{"formula": "CsMnSe2O8", "sg": "C2", "xc": "PBE+U", "formation energy [eV/atom]": -1.50}
{"formula": "tetragonal K2Zn6O7", "sg": "P4_2/mnm, no. 136", "xc": "MACE-MPA-0 (machine-learned potential)", "formation energy [eV/atom]": -1.53}
{"formula": "tetragonal Pb3STe2", "sg": "I4/mmm, no. 139", "xc": "MACE-MPA-0 (machine-learned potential)", "formation energy [eV/atom]": -0.43}
{"formula": "cubic Gd4IrIn", "sg": "F-43m, no. 216", "xc": "PBE+U", "formation energy [eV/atom]": -0.51}
{"formula": "Sc2BN3", "sg": "P-3m1", "xc": "DFT-PBE", "remark": "doubtful: it includes the strain energy of another functional's geometry", "formation energy [eV/atom]": -0.72}
{"formula": "orthorhombic Cd3Ga8", "sg": "Immm, no. 71", "xc": "rev-vdW-DF2", "remark": "doubtful: it includes the strain energy of another functional's geometry", "formation energy [eV/atom]": 0.09}
{"formula": "orthorhombic InAl2SbAs2", "sg": "Imm2, no. 44", "xc": "WC", "remark": "doubtful: it includes the strain energy of another functional's geometry", "formation energy [eV/atom]": -0.25}
{"formula": "monoclinic LaAlTa2O8", "sg": "C2, no. 5", "xc": "DFT-PBE", "formation energy [eV/atom]": -2.95}